formula	space group	system	theory	remark	result
m-ZrO2	-	Al-for-Zr substitution neighboring a Si-for-Zr substitution, charge 0, spin 1/2, about C1 symmetry, nucleus: O with 1 Si at 1.64 Å, 1 Al at 2.00 Å and 1 Zr at 2.23 Å, 4.25 Å from the atom with the most spin	r2SCAN on HSE06 geometries	a lower, rearranged state exists	quadrupole coupling eQVzz/h of ¹⁷O 2.69 MHz; net spin on the atom (in its Voronoi cell) 0.028 electrons
o-HfO2	Pca2_1, no. 29	Zr-for-Hf substitution neighboring interstitial O, charge +1, spin 1/2, about C1 symmetry, nucleus: O with 2 Hf at 2.06 to 2.10 Å and 1 Zr at 2.18 Å, 3.4 Å from the atom with the most spin	r2SCAN on HSE06 geometries	this charge is never the stable one; the electron may be partly the host's own	quadrupole coupling eQVzz/h of ¹⁷O 1.67 MHz; net spin on the atom (in its Voronoi cell) 0.029 electrons
β-Ga2O3	-	Mg-for-Ga substitution neighboring a Sn-for-Ga substitution, charge +1, spin 1/2, on the Ga site with 6 O at a mean 2.00 Å and the Ga site with 6 O at a mean 2.00 Å, about C1 symmetry, nucleus: O with 3 Ga at 1.85 to 1.93 Å, 2.76 Å from the atom with the most spin	r2SCAN on HSE06 geometries	-	quadrupole coupling eQVzz/h of ¹⁷O 6.18 MHz; net spin on the atom (in its Voronoi cell) 0.047 electrons
corundum (Al2O3)	-	Zr-for-Al substitution neighboring a Zr-for-Al substitution, charge +1, spin 1/2, about D3 symmetry, nucleus: O with 3 Al at 1.85 to 2.00 Å and 1 Zr at 2.02 Å, 2.02 Å from the atom with the most spin, mean of 6 alike	r2SCAN on HSE06 geometries	the sign means little, as η is near 1	quadrupole coupling eQVzz/h of ¹⁷O 2.47 MHz
HfZrO4	Pc	W on Hf's site next to interstitial O, polar orthorhombic phase, Hf and Zr in alternate (001) planes, charge -2, spin 1, about C1 symmetry, nucleus: O with 3 Zr at 2.07 to 2.87 Å, 1 Hf at 2.08 Å and 2 O at 2.29 to 2.37 Å, part of the defect, 3.17 Å from the atom with the most spin	r2SCAN on HSE06 geometries	-	quadrupole coupling eQVzz/h of ¹⁷O 1.77 MHz; net spin on the atom (in its Voronoi cell) 0.005 electrons